First-principles data

At the PBEsol level, Cs₂HgTe [Fm-3m] shows a calculated band gap of 1.74 eV.

According to DD-PBE0, K2PtSe2 [Immm] (+1.5% shear strain between [100] and [010]) has a calculated band gap of 2.20 eV.

At the HISS level, MnZnSi [P4/nmm] (remark: not the ground state) shows a calculated band gap of 0.00 eV.

According to PBEsol, ordered Ga₂Te₁.₅Se₁.₅ [P1] (8 GPa) has a calculated band gap of 0.57 eV.